V2Ru2Ga [Cmcm] by optB86b-vdW → calculated band gap 0.00 eV
Cs2SrZn2S4 [C2/m], (010) surface, 8.1 Å film by DFT-HSE06 → calculated band gap 2.56 eV
K2W2O7 [P2_1/c] by DFT-HSE06 → calculated band gap 3.75 eV
La4PtAu2Pb [Cm] by DFT-HSE06 → calculated band gap 0.00 eV